Crystal & Case & Theory & Remark & Result \\
\hline
reaction Ir(EtCp)(cod)* → Ir(cyclo[CCH2CH2CHCHCH2CH2CH])(EtCp)* + H* on Ir(211) precovered with 7.7 CO per nm² & 1.82 nm² cell, cod: 1,5-cyclooctadiene & optB88-vdW//rev-vdW-DF2 & the same calculation in rev-vdW-DF2 missed its lab check on clean surfaces' barriers; the barrier may be too high, as the path starts above the reactants' lowest state & forward barrier E$_{a}$,fwd, referenced to the adsorbed reactant 1.81 eV \\
Al(CH$_{3}$)F* → AlF* + CH$_{3}$* on Al-terminated NiAl(100) & - & RPBE//rev-vdW-DF2 & - & forward barrier E$_{a}$,fwd, referenced to the adsorbed reactant 0.59 eV \\
reaction Al(Me-amd)I2* → Al(Me-amd)I* + I* on Al/Cu-terminated η2-CuAl(001) (axes b < c < a) & Me-amd: N,N'-dimethylacetamidinate & RPBE//rev-vdW-DF2 & - & forward barrier E$_{a}$,fwd, referenced to the adsorbed reactant 0.08 eV; transition-state energy relative to the gas-phase reactant -0.59 eV \\
reaction CN* → C* + N* on Ru/Si-terminated CsCl-type RuSi(110) precovered with 14.4 Si per nm² & in-plane cell area 0.97 nm² & r2SCAN+rVV10//rev-vdW-DF2 & the same calculation in rev-vdW-DF2 missed its lab check on clean surfaces' barriers; the surface itself rearranges; an adsorbed state may be short-lived; only an estimate, as no saddle converged & forward barrier E$_{a}$,fwd, referenced to the adsorbed reactant 1.20 eV \\
bond-breaking step H$_{2}$O* → OH* + hydrogen adatom on rhodium (111) with a preadsorbed PF$_{3}$ density of 3.0 nm⁻² & in-plane cell area 1.01 nm² & RPBE//rev-vdW-DF2 & - & forward barrier E$_{a}$,fwd, referenced to the adsorbed reactant 1.16 eV; reverse activation barrier from the separately adsorbed products 0.85 eV; transition-state energy relative to the gas-phase reactant 1.06 eV; ΔΔE_TS (covered − clean, each vs. gas phase) 0.13 eV \\
reaction AlH2(MeCp)* → AlH(MeCp)* + H* on Al-terminated D023-ZrAl3(110) & - & r2SCAN+rVV10//rev-vdW-DF2 & the same calculation in rev-vdW-DF2 missed its lab check & forward barrier E$_{a}$,fwd, referenced to the adsorbed reactant 0.47 eV; transition-state energy relative to the gas-phase reactant -2.28 eV \\
the reaction SiI3N(C(CH3)(NCH(CH3)2))(CH(CH3)2)* → iPr-amd* + SiI3* on Co/Si-terminated CoSi2(110) & iPr-amd: N,N'-diisopropylacetamidinate & rev-vdW-DF2 & this method missed its lab check; a lower, chelated state may have been missed & forward barrier E$_{a}$,fwd, referenced to the adsorbed reactant 1.23 eV \\
CH$_{3}$CH$_{2}$I* → C$_{2}$H$_{5}$* + I* on Ru(0001) at a MeCp precoverage of 1.9 nm⁻² & in-plane cell area 1.59 nm² & r2SCAN+rVV10//rev-vdW-DF2 & the same calculation in rev-vdW-DF2 missed its lab check on clean surfaces' barriers; further bonds break past the saddle & forward barrier E$_{a}$,fwd, referenced to the adsorbed reactant 0.13 eV; reverse activation barrier from the separately adsorbed products 2.02 eV \\
the reaction Co(iPr-amd)2* → Co(CH3CH(CH3)NC(CH3)NC(CH3)CH3)(iPr-amd)* + H* on Co/Si-terminated CoSi(100) precovered with 3.8 I per nm² & 1.56 nm² cell, iPr-amd: N,N'-diisopropylacetamidinate & RPBE//rev-vdW-DF2 & the program warned about an electronic state; the search may have missed a lower arrangement of the layer; may be bound too weakly, as this method favours another spin; the reactant is unbound in this method, so this means little & forward barrier E$_{a}$,fwd, referenced to the adsorbed reactant 1.62 eV \\
the reaction Sc(MeCp)3* → Sc(MeCp)2* + (MeCp)* on Al/Sc-terminated Al3Sc(111) precovered with 6.9 CH3 per nm² & 2.03 nm² cell & optB88-vdW//rev-vdW-DF2 & the same calculation in rev-vdW-DF2 missed its lab check on clean surfaces' barriers; only an estimate, as no saddle converged & forward barrier E$_{a}$,fwd, referenced to the adsorbed reactant 1.99 eV; transition-state energy relative to the gas-phase reactant 1.18 eV \\
surface reaction MoBr$_{4}$_ad → MoBr$_{3}$_ad + Br_ad on Si-terminated MoSi$_{2}$(112) (tetragonal phase) in the presence of 5.6 coadsorbed I per nm² & in-plane cell area 1.24 nm² & r2SCAN+rVV10//rev-vdW-DF2 & the same calculation in rev-vdW-DF2 missed its lab check on clean surfaces' barriers; the surface itself rearranges; the layer rearranges into a higher form than its reference, and a lower one may exist; the search may have missed a lower arrangement of the layer & forward barrier E$_{a}$,fwd, referenced to the adsorbed reactant 1.14 eV; transition-state energy relative to the gas-phase reactant 0.92 eV; ΔΔE_TS (covered − clean, each vs. gas phase) 3.90 eV \\
CHCHCHCHCHO(ads) → CHCHCHCHCO(ads) + H(ads) on the Pt(111) surface & - & optB88-vdW//rev-vdW-DF2 & the same calculation in rev-vdW-DF2 missed its lab check & forward barrier E$_{a}$,fwd, referenced to the adsorbed reactant 0.57 eV \\